Simulation summary

With PBE, we obtain for the (10-10) surface of ZrTa2C3 in P-3m1 (8.3 Å film) a density of states within about 0.2 eV of the Fermi level of 0.338 states/eV per atom.

Calculations on a two-dimensional crystal of BiSbS$_{3}$ in R3m, #160 (2 layers) with r2SCAN+D3(BJ) yield a theoretical smallest direct gap of 0.802 eV.

With PBE, we obtain for a substitutional germanium impurity at the gallium site in PtGa$_{2}$ in I4/mmm, #139 (under -0.8% of biaxial strain in the (001) plane, 1 in 16) a density of states within about 0.4 eV of the Fermi level of 0.404 states/eV per atom.

With PBE, we obtain for Pb substituting for Ga (next to 1 As and 3 Sb) in Ga2AlAs2Sb in P3m1 (1 in 8) (remark: doubtful) a substitution energy of 1.48 eV.

With PBE, we obtain for a neutral missing nitrogen atom in TiTaCN in R3m, #160 (28-atom cell, from the pure elements) a defect formation energy of 1.89 eV.

With PW91, we obtain for LaMnCoGe in R3m, #160 a net moment of 0.64 μB per atom.

With PET-OMat-S (machine-learned potential), we obtain for CuNiAl in I4mm, #107 a volume of 12.1 Å³ per atom.

With PBEsol, we obtain for Bi substituting for Sn in K2SnAs2 in C2/c (1 in 6) (remark: doubtful: it relaxed to a cell whose proportions differ from the given one's by over 8%) a net spin moment of the cell of 1.001 μB and a largest spin moment on one atom of 0.086 μB.